First-principles data

monoclinic AgIn6Sn3 in P21/m, #11 by r2SCAN -> volume 26.4 Å³/atom
monoclinic RbK2GeF8 in P2/m, #10 by r2SCAN -> volume 15.9 Å³/atom